Simulation summary

We ran GGA-PBEsol on InVO4 (indium vanadate) (I4_1/amd, no. 141) and found that its calculated direct band gap is 2.529 eV.